First-principles data

We ran DFT-HSE06 on the (10-14) surface of CaIn2As2 in R-3m (ending in In over As, from the bulk band edges) and found that its VBM depth below vacuum is 3.52 eV.
When the (10-12) surface plane of Cu1 S2 Sc1 in P3m1, no. 156 (top layer S, then Sc, from the bulk band edges) is calculated with DFT-HSE06, the VBM depth below vacuum is 5.54 eV.
We ran r2SCAN+rVV10 on the (010) surface of HgCdSe2 in Pmn21 (ending in half a plane of HgSe over HgSe, from the bulk band edges) and found that its VBM depth below vacuum is 5.65 eV.
We ran DFT-HSE06 on the (010) surface of CaLa2TiO6 in P21/c (ending in O over O and LaO, from the bulk band edges) and found that its VBM depth below vacuum is 6.75 eV.
We ran DFT-HSE06 on the (010) surface plane of S4 Ta1 in C2/c, no. 15 (top layer S, then 2 S, from the bulk band edges) and found that its VBM depth below vacuum is 4.53 eV.
We ran DFT-HSE06 on the (112) surface plane of F4 Sn1 in I41/amd, no. 141 (top layer F, then F and Sn, from the bulk band edges) and found that its VBM depth below vacuum is 12.07 eV.
When the (001) surface plane of Ca1 Sn1 Sr1 in Pnma, no. 62 (top layer Sr, then Sn, from the bulk band edges) is calculated with DFT-r2SCAN, the VBM depth below vacuum is 2.63 eV.
When the (11-1) surface plane of fergusonite TbNbO4 (top layer O, then Tb, from the bulk band edges) is calculated with DFT-HSE06 (remark: 4f levels left out), the VBM depth below vacuum is 6.59 eV.